Simulation summary

amorphous SiO$_{2}$ bearing 4.1 silicon-bound CH$_{3}$ groups per square nanometer, O atom (in a molecule with no bond to the surface; bonded to H and S; donating an H bond to O) of intact adsorbed MeSO3H, adsorbed at an areal density of 0.69/nm²; r²SCAN ΔSCF on r²SCAN+rVV10 geometries (remark: its lab check passed, but had no case like this; one small patch, and a learned potential made the glass); O 1s core ionization energy (relative to the vacuum level of the surface with no adsorbate, calibrated using one experimental peak): 538.29 eV; XPS chemical shift of O 1s from the substrate component: 0.96 eV; O 1s CLS in the initial-state approximation, relative to the substrate peak: 0.76 eV; final-state (screening) contribution to the O 1s binding energy shift from the substrate line: 0.20 eV
bare Ir(111), O atom (bonded to C and Si; one of 2 alike) of intact adsorbed Si(OEt)4, coverage 0.98 per nm²; PBEsol ΔSCF on r²SCAN+rVV10 geometries (remark: its lab check passed, but had no case like this); O 1s core-level binding energy relative to E$_{F}$ (calibrated against one experimental peak): 532.19 eV
am-Al$_{2}$O$_{3}$ with a surface F concentration of 7.2 at./nm², surface O atom (bonded to 3 Al; 2.4 Å below the adsorbate-free surface's top heavy atom) beside reacted AlMe3 (split into C2H6Al (on F) and CH3 (on Al)), adsorbed at an areal density of 0.90/nm²; HSE06 ΔSCF on r²SCAN+rVV10 geometries (remark: its lab check passed, but had no case like this; one small patch, and a learned potential made the glass; the surface is metastable, as it has a lower form; other products may be lower); O 1s core ionization energy (relative to the vacuum level of the surface with no adsorbate, calibrated using one experimental peak): 537.81 eV; XPS chemical shift of O 1s from the substrate component: 0.09 eV
a-Si$_{3}$N$_{4}$ with 4.3 NH$_{2}$/nm² and 4.3 NH/nm², O atom (bonded to Ru, and to Si of the surface) of intact adsorbed RuO4, adsorbed at an areal density of 0.86/nm²; PBEsol ΔSCF on r²SCAN+rVV10 geometries (remark: its lab check passed, but had no case like this; one small patch, and a learned potential made the glass; the surface is metastable, as it has a lower form; a bond of the surface opens; less sure, as electrons probably drifted into a level that the hole pulls down); O 1s core ionization energy (relative to the vacuum level of the surface with no adsorbate, calibrated using one experimental peak): 534.70 eV
hydroxylated wurtzite ZnO(0001), with 5.6 bridging OH per nm², surface O atom (bonded to Zn, and to Si of the adsorbate; 0.1 Å above the adsorbate-free surface's top heavy atom) beside the adsorbed product of the step O-H* + SiMe3(NMe2) → O-SiMe3* + HNMe2, coverage 0.92 per nm²; PBEsol ΔSCF on r²SCAN+rVV10 geometries (remark: its lab check passed, but had no case like this; the slab has an unscreened polarization field; the slab's own field lowers the top's lines by roughly 0.2 eV against the substrate's; the product may have lower forms); O 1s core ionization energy (relative to the vacuum level of the surface with no adsorbate, calibrated using one experimental peak): 533.80 eV; XPS chemical shift of O 1s from the substrate component: 0.28 eV
hydroxylated m-HfO$_{2}$(-111) slab with 2.3 singly coordinated and 2.3 bridge-bonded OH groups per nm² of surface, surface O atom (bonded to 3 Hf, and to Hf of the adsorbate; 1.3 Å below the adsorbate-free surface's top heavy atom) beside the adsorbed product of the step O-Hf(NEtMe)3* + H2O → O-Hf(NEtMe)2(OH)* + HNEtMe (earlier: Hf(NEtMe)4 binds at O-H and loses NEtMe as HNEtMe), adsorbed at an areal density of 0.76/nm²; r²SCAN ΔSCF on r²SCAN+rVV10 geometries (remark: its lab check passed, but had no case like this; the product may have lower forms); O 1s core ionization energy (relative to the vacuum level of the surface with no adsorbate, calibrated using one experimental peak): 535.15 eV; XPS chemical shift of O 1s from the substrate component: -0.05 eV; O 1s CLS in the initial-state approximation, relative to the substrate peak: -0.10 eV; final-state (screening) contribution to the O 1s binding energy shift from the substrate line: 0.05 eV
amorphous InGaZnO$_{4}$ bearing 6.9 OH groups per square nanometer, surface O atom (bonded to Ga, and to Si of the adsorbate; 0.3 Å below the adsorbate-free surface's top heavy atom; one of 2 alike) beside the adsorbed product of the step O-H* + O-SiH3* → (O)2SiH2* + H2 (earlier: SiH3(NiPr2) binds at O-H and loses NiPr2 as HNiPr2), adsorbed at an areal density of 0.86/nm²; PBEsol ΔSCF on r²SCAN+rVV10 geometries (remark: its lab check passed, but had no case like this; one small patch, and a learned potential made the glass; the surface is metastable, as it has a lower form; the product may have lower forms); O 1s core ionization energy (relative to the vacuum level of the surface with no adsorbate, calibrated using one experimental peak): 535.73 eV; XPS chemical shift of O 1s from the substrate component: 1.09 eV
pristine molybdenum (110) substrate, O atom (in CO; bonded to C, and to 2 Mo of the surface) of the adsorbed product of the step CoCp(CO)2 → Co(C5H5)(CO)* + CO*, adsorbed at an areal density of 0.89/nm²; r²SCAN ΔSCF on r²SCAN+rVV10 geometries (remark: its lab check passed, but had no case like this; the product may have lower forms); O 1s core-level binding energy relative to E$_{F}$ (calibrated against one experimental peak): 531.67 eV
Si(100)-(2×1), with one NH2 and one H on each dimer, and every NH2 on the same side of the row, O atom (in C2H4O2; bonded to H and C) of reacted acetic acid (inserted into a surface Si-Si bond), coverage 0.85 per nm²; r²SCAN ΔSCF on r²SCAN+rVV10 geometries (remark: other products may be lower); O 1s core ionization energy (relative to the vacuum level of the surface with no adsorbate, calibrated using one experimental peak): 536.87 eV
pristine copper (111) substrate, O atom (bonded to C, and to Cu of the surface; one of 2 alike) of intact adsorbed W(CO)6, adsorbed at an areal density of 1.14/nm²; r²SCAN ΔSCF on r²SCAN+rVV10 geometries (remark: its lab check passed, but had no case like this; at best metastable, as a reacted form is lower); O 1s core-level binding energy relative to E$_{F}$ (calibrated against one experimental peak): 531.75 eV
bare NiAl(110), O atom (in C5CrO5; bonded to Cr, and to 2 Al and Ni of the surface) of reacted Cr(CO)6 (split into C5CrO5 (on Al and Ni) and CO (on Ni)), coverage 1.08 per nm²; r²SCAN ΔSCF on r²SCAN+rVV10 geometries (remark: its lab check passed, but had no case like this; other products may be lower); O 1s core-level binding energy relative to E$_{F}$ (calibrated against one experimental peak): 530.05 eV
clean TiN(100) surface, O atom (bonded to C) of intact adsorbed CO, adsorbed at an areal density of 0.86/nm²; PBEsol ΔSCF on r²SCAN+rVV10 geometries (remark: its lab check passed, but had no case like this); O 1s core-level binding energy relative to E$_{F}$ (calibrated against one experimental peak): 533.07 eV